{"formula": "CuMoO4", "sg": "P-1, #2", "xc": "r²SCAN", "nearest neighbours (Mo–O) [Å]": 1.70, "nearest neighbours (Cu–O) [Å]": 1.89}
{"formula": "RbCo2As2", "sg": "I4/mmm, #139", "xc": "r²SCAN", "nearest neighbours (Co–As) [Å]": 2.29, "nearest neighbours (Rb–As) [Å]": 3.50}
{"formula": "Cr3SeI6Br", "sg": "P3m1, #156", "xc": "r2SCAN+U+rVV10", "nearest neighbours (Cr–Se) [Å]": 2.52, "nearest neighbours (Cr–Br) [Å]": 2.67, "nearest neighbours (Cr–I) [Å]": 2.73}
{"formula": "HfZr3Mn8", "sg": "R3m, #160", "xc": "r²SCAN", "nearest neighbours (Mn–Mn) [Å]": 2.57, "nearest neighbours (Hf–Mn) [Å]": 3.02, "nearest neighbours (Zr–Mn) [Å]": 3.03}